According to PBE0-D4//rev-vdW-DF2, solid Ti(C9H16NO2)2(NEt2)2 (C9H16NO2 has SMILES COCCCN=C(C)C=C(C)[O-]) (C2/c molecular solid, 2 f.u. in each primitive cell, hypothetical packing borrowed from the analogous zirconium compound) (remark: the same calculation in rev-vdW-DF2 missed its lab check on differences between like compounds) has a ΔE_sub (static, no vibrations) of 129.5 kJ/mol, a ΔH_sub(298 K) estimated as ΔE_static − 2RT of 124.6 kJ/mol and a dispersion component (D4) of the static energy of sublimation of 158.2 kJ/mol. According to one-shot HSE06 on r²SCAN+rVV10 orbitals and geometries, a free-standing (011) film of 8 cation layers cut from polar orthorhombic (Pca21) Hf0.5Zr0.5O2 (polar axis c, Hf and Zr in alternate planes, with 1 × (O²⁻ added on the positive face and O²⁻ taken off on the negative face) per 37 Å² cell) (remark: not checked against measurements; includes the effect of the field from its faces' net charge; the bare film is only metastable; it may have no barrier to the lower form; only metastable) has a (E − E_bare)/N for N charge pairs placed on the film's surfaces of 0.205 eV. At the rev-vdW-DF2 level, the band of the rock of CH3 bonded to Pt (6 modes per cell) at the reacting site after the step Pt(MeCp)Me3 → C9H15Pt* + H* (Pt(MeCp)Me3 dissociates at a C-H bond of the ring's methyl) on Ru(0001), with a quarter layer of O in hcp hollows (2×2) (1.0 nm² per periodic cell) (remark: such values missed their lab check in r2SCAN+rVV10; the product may have lower forms) shows an intensity-weighted ⟨ν̃_harm⟩ of 849 cm-1. At the PBEsol level, the band of the antisymmetric N-C stretch of CH2 bonded to C and N (mixed with the skeletal bend at CH2 bonded to two C; one mode per cell) at the reacting site after the step O-H* + SiMe3(NC4H8) → O-SiMe2(NC4H8)* + CH4 on α-cristobalite SiO2(101) slab bearing 4.9 single silanols (≡Si-OH) per square nanometer of surface (1.6 nm² per periodic cell) (remark: such values missed their lab check in r2SCAN+rVV10; the product may have lower forms) shows a band position (harmonic approximation) of 1073 cm-1. At the rev-vdW-DF2 level, the reaction Ni(CH2CHCH2)(Cp)* → Ni(CH2CHCH2)* + (Cp)* on Si-terminated NiSi2(111) precovered with 5.2 H per nm² (1.15 nm² cell) (remark: DFT didn't follow the whole path) shows a Ni-C bond length in the transition state (breaking bond) of 1.99 angstrom, an imaginary frequency of the transition state (magnitude, rigid slab) of 67 cm-1, a net QTAIM charge on the adsorbate in the transition state of -0.71 e and a ΔZPE‡ (forward) of -0.05 eV. According to HSE06 on r²SCAN geometries, a recoiling Ga atom in InGaAs2 (CuAu-ordered zinc blende structure, bonded to 4 As, 144-atom cell at 0 K, kicked about 3° off [001], 55° from pointing at a bonded neighbour, on a line that passes 1.9 Å from the As atom 4.6 Å ahead, one trajectory after a recoil of 14.3 eV) (remark: not checked against measurements) has an excess potential energy ΔE_pot over the pristine lattice at the trajectory's highest-energy snapshot of 11.38 eV. According to r²SCAN with semicore states, a Zn atom (bonded to 4 O at 1.91 to 1.99 Å) in In-Zn-O in the amorphous phase (In:Zn at. ratio 1:3) (quenched sample no. 6, free of defects) (remark: such values missed their lab check; a learned potential made the glass) has a C_Q (e²qQ/h) of ⁶⁷Zn of 22.7 MHz. According to r²SCAN, Br incorporated on the O sublattice (Br_O) in rhombohedral YOF (R-3m) (remark: this charge state isn't settled) has a d_min(Br–Y), q = -3 of 2.63 angstrom and an off-center distance of the Br dopant, charge state -3 of 0.47 angstrom. According to r²SCAN with semicore states, an O atom (bonded to 1 In, 1 Ga and 1 Zn at 1.82 to 2.17 Å) (the higher in coupling of 2 such) in amorphous In-Ga-Zn oxide (In:Ga:Zn = 5:1:3) (defect-free, quenched sample 6) (remark: such values missed their lab check; a learned potential made the glass) has a nuclear quadrupole coupling constant C_Q of ¹⁷O of 5.79 MHz. According to RPBE on rescaled rev-vdW-DF2 geometries, Ni in place of one Sc atom in the top plane of the Sc-terminated ScSi(010) surface (axes c < a < b) (remark: the same calculation in rev-vdW-DF2 missed its lab check on pure metals) has a substitutional formation energy referenced to ferromagnetic solid Ni and to solid Sc of 1.28 eV and a segregation energy E_seg with respect to the same type of site at a depth of 4.8 Å (negative if this site is favoured) of -0.85 eV. At the LC-ωPBE-D3(BJ)/SMD//B3LYP-D4 with no outer waters level, the reaction [TiO(H2O)5]²⁺ + C2H6O2 ⇌ [TiO(C2H6O2)(H2O)3]²⁺ + 2 H2O in aqueous solution (ligand, in any protonation state: ethylene glycol) (remark: not checked against measurements, and ωB97M-V/SMD's mean absolute error on binding constants is 9.3 log units) shows a log10 equilibrium constant (25 °C) of 1.8. According to optB88-vdW//rev-vdW-DF2, adsorbed AlCl3 on RhAl(110) (mixed Al/Rh termination, F precoverage 11.9 nm⁻²) (slab cell with a surface area of 1.01 nm²) (remark: the same calculation in rev-vdW-DF2 missed its lab check on clean surfaces; the surface itself rearranges; the layer rearranges into a lower form than its reference; an adsorbed state may be short-lived; it may split as it lands; may include a further rebuilding of the surface; it binds differently on the clean surface) has a ΔΔE_ads vs. clean surface (positive = weaker binding) of 0.19 eV. At the PBEsol ΔSCF on r²SCAN geometries level, an Al atom (bonded to 6 O at 1.85 to 2.18 Å; 3.8 Å into the amorphous Al2O3 from the electrode's outer plane) in a stack of TaN(001)/a-Al2O3/TaN(001) stack (remark: atoms' shifts narrowly missed their lab check; one small model of the interface; the stack has a lower, rebuilt form; the oxide's binding energies are probably too high) shows an Al 2p CEBE (zero at E_F, scale calibrated to one measured line) of 75.80 eV. At the PBEsol on HSE06 geometries level, Ir incorporated on the Hf sublattice (Ir_Hf) in baddeleyite-type HfO2 (charge -2, spin 1/2, about C1 symmetry, nucleus: O with 3 Hf at 2.04 to 2.13 Å, 3.03 Å from the atom with the most spin) (remark: this charge is never the stable one) shows a ¹⁷O Fermi contact term of -5.58 MHz, an anisotropic ¹⁷O hyperfine coupling constant b (A∥ = a + 2b) of -1.61 MHz and a Voronoi atomic spin population ρ of 0.011 electrons. At the PBE0-D3(BJ)//ωB97X-D3(BJ) level, the gas-phase ion-pair formation e⁻ + P(NMe2) → P⁻ + NMe2⁺ (rearranged) + e⁻ (remark: not checked against measurements) shows a thermochemical threshold at 0 K of 7.93 eV. At the rev-vdW-DF2 level, WO2Cl2 on the Si-terminated (112) surface of tetragonal WSi2 bearing 4.0 N(CH3)2 species per nm² (slab cell with a surface area of 1.24 nm²) (remark: this method missed its lab check on clean surfaces; the surface itself rearranges; the layer rearranges into a higher form than its reference, and a lower one may exist; it may split as it lands) shows a ΔΔE_ads vs. clean surface (positive = weaker binding) of 1.45 eV. At the RPBE level, Mo substituting on the Cu site at the (211) twin interface in the θ phase CuAl2 (solute concentration at the boundary of 1 atom/0.74 nm²) (remark: not checked against measurements; may depend strongly on the coverage) shows a Rice-Wang ΔW_sep per solute, no solute migration to a better surface site after cleavage (< 0 embrittling) of 0.30 eV. At the CCSD(T)//ωB97X-D3(BJ) level, the gas-phase dissociative ionization e⁻ + Si(NH2)(NMe2)2 → Si(NH2)(NMe2)⁺ + NMe2 + 2 e⁻ (remark: not checked against measurements) shows a thermochemical threshold at 0 K of 9.80 eV. At the r²SCAN-D4//ωB97X-D3(BJ) level, the gas-phase ion-pair formation e⁻ + BMe2(tBu) → BMe2⁺ + tBu⁻ + e⁻ (remark: not checked against measurements) shows a thermochemical threshold at 0 K of 9.87 eV. At the r²SCAN level, a Zn atom (bonded to 4 O; 3.38 Å from the defect) at an O vacancy holding one H (charge -1; as H on metal; the missing O was bonded to 1 Ga and 2 Zn; nearest metals Zn at 1.4 Å, Ga at 1.8 Å, Zn at 2.0 Å, Zn at 3.4 Å and In at 3.6 Å) in amorphous 1:1:4 indium-gallium-zinc oxide (remark: such values missed their lab check; a learned potential made the glass; it may ionize in a larger cell; metals trap two of the electrons, and in HSE06 such forms are almost never as stable as charge +1; the sign means little, as η is near 1) shows a C_Q (e²qQ/h) of ⁶⁷Zn of -14.4 MHz and a quadrupolar asymmetry parameter η_Q of 0.90. At the r²SCAN + Landauer transport level, Ta substituting for Al at the Σ11 (113)[1-10] symmetric tilt grain boundary of L1₂ Al3Sc (segregant areal density 1.81 nm^-2) (remark: this method missed its lab check on pure metals' clean boundaries; may not be converged) shows an additional specific resistance due to the solute of 0.020 fΩ m², a specific resistance (resistance × area) of 1.76 fΩ m², an electron reflection coefficient R (mean) of 50.2 % and a Landauer conductance per unit area of 0.2852 ×10¹⁵ S/m². According to HSE06 ΔSCF on r²SCAN+rVV10 geometries, a Si atom (in C2H6ClSi; bonded to 2 C and Cl, and to O of the surface) of reacted SiMe2Cl2 (split into C2H6ClSi (on O and Zr) and Cl (on Zr)) on bare monoclinic ZrO2(-111) (coverage 0.75 per nm²) (remark: not checked against measurements; other products may be lower) has a core-level Si 2p3/2 binding-energy shift (relative to Si bonded to 2 C and 2 Cl in gaseous SiMe2Cl2) of -1.04 eV. According to CCSD(T)//ωB97X-D3(BJ), the gas-phase dissociative electron attachment e⁻ + TiCl4(NCMe) → TiCl4⁻ + MeCN (NCMe: acetonitrile) (remark: not checked against measurements; some of this molecule's thresholds have a large triples correction) has a thermochemical threshold at 0 K of -2.33 eV. According to r²SCAN ΔSCF on r²SCAN+rVV10 geometries, an F atom (in F5W; bonded to W, and to Zn of the surface) of the adsorbed product of the step WF6 → WF5* + F* on bare wurtzite ZnO(10-10) (coverage 0.75 per nm²) (remark: its lab check passed, but had no case like this; the product may have lower forms; less sure, as electrons probably drifted into a level that the hole pulls down) has a binding energy E_b of the fluorine 1s level with respect to the vacuum level of the surface without adsorbates (calibrated to one measured line) of 691.19 eV.